With TM, we obtain for ordered Mg0.5Zn0.5VO3 [Amm2, No. 38] a formation energy from the elements of -2.29 eV atom⁻¹.
Calculations on a UCrO4(0 0 1) slab [P21/c, No. 14] (8.0 Å thick) with r2SCAN (remark: doubtful) yield an IP of 4.08 eV.
With MS0, we obtain for substitutional sulfur on the arsenic site (site 1 of 3) in SrPt4As6 [C2/c, No. 15] (on 1 of 24 sublattice sites) (remark: doubtful: it includes the strain energy of another functional's geometry) a substitution energy of 0.87 eV.
Calculations on the (100) surface of GaAl2As3 [Pmn21] (4.0 Å film) with PBEsol yield a computed minimum direct band gap of 1.912 eV.
With r2SCAN, we obtain for an YbPtGe(0 0 1) slab [Pnma, No. 62] (14.9 Å thick) (remark: doubtful) a DOS near E_F (about ±0.2 eV) of 2.162 states/eV per atom.
With LDA, we obtain for CoPdPt2Cu10 [Pm, No. 6] a computed bandgap energy of 0.00 eV.
Calculations on In4HgTe3 [P2/c, No. 13] with r2SCAN yield a shortest interatomic distance d_min of 3.043 angstrom.
With PBEsol, we obtain for a PdCu4Zn5(1 1 0) slab [P4/mmm, No. 123] (6.3 Å thick) a DOS near E_F (about ±0.2 eV) of 0.322 states/eV per atom.
With vdW-DF-cx, we obtain for MgLa2Y [I-4m2, No. 119] a DOS near E_F (about ±0.2 eV) of 1.497 states/eV per atom and a ⟨v_F⟩ of 2.599 10⁵ m/s.
With r2SCAN, we obtain for Zr5Ga3 [P63/mcm, No. 193] a DOS near E_F (about ±0.4 eV) of 0.865 states/eV per atom.
Calculations on the (110) surface of NbPt2 [I4/mmm] (7.2 Å film) with MACE-MPA-0 (machine-learned potential) yield a surface energy σ of 1.69 J m-2.
Calculations on an ordered In0.75Al0.25As(11-20) slab [P3m1, No. 156] (8.4 Å thick) with HISS (remark: doubtful: it includes the strain energy of another functional's geometry) yield a surface energy σ of 0.56 J m-2.
With HSE06, we obtain for a Pd4NiAl5(1 1 0) slab [P4/mmm, No. 123] (8.5 Å thick) (remark: doubtful: it includes the strain energy of another functional's geometry) a surface energy σ of 1.38 J m-2.
With r2SCAN, we obtain for the neutral hydrogen interstitial in Sn3GeSi10 [Cm, No. 8] (supercell size: 42 atoms) a maximum atomic displacement in the host lattice of 0.519 angstrom.
With PET-OMAD-S+D3(BJ) (machine-learned potential), we obtain for CsCu2Cl2I [P21/m] an average volume per atom of 25.1 Å3/atom.
Calculations on N substituting for O in Sc3GaO [Pm-3m] (1 in 7) with r2SCAN yield a DOS near E_F (about ±0.4 eV) of 0.588 states/eV per atom.
Calculations on a LaYO4(0 1 0) slab [Cm, No. 8] (5.9 Å thick) with r2SCAN yield an average nearest-neighbor distance ⟨d_NN⟩ of 1.985 angstrom, a film thickness t from the outermost nuclear positions of 4.021 angstrom and a shortest interatomic distance d_min of 1.483 angstrom.
Calculations on a Ni6Cu5Al(0 0 1) slab [Immm, No. 71] (10.7 Å thick) with r2SCAN yield a work function φ of 4.80 eV.
With LAK, we obtain for the neutral lithium interstitial in AcScTeO6 [P312, No. 149] (supercell size: 27 atoms) a computed largest energy gap near the Fermi level of 3.481 eV and a computed electronic gap between occupied and empty levels of 0.000 eV.
Calculations on a CaAuZn3(1 1 0) slab [Cmcm, No. 63] (15.3 Å thick) with vdW-DF3-opt2 yield a work function φ of 4.05 eV.
Calculations on a neutral oxygen monovacancy (next to 3 Zr) in PZO [P21/c, No. 14] (supercell size: 40 atoms) with HSE06 yield a computed largest energy gap near the Fermi level of 2.074 eV and a computed electronic gap between occupied and empty levels of 1.783 eV.
Calculations on a MoRh2(0 0 1) slab [Pnma, No. 62] (8.2 Å thick) with r2SCAN yield a surface energy σ of 2.96 J m-2.
With PBEsol, we obtain for a neutral nitrogen monovacancy in Y6Al2N [Fm-3m, No. 225] (supercell size: 36 atoms) a DOS near E_F (about ±0.4 eV) of 0.860 states/eV per atom.
Calculations on TiSi4C5 [Imm2] with r2SCAN yield a cell parameter a of 3.116 angstrom, a b-axis length of 15.78 angstrom and a length of lattice vector c of 4.424 angstrom.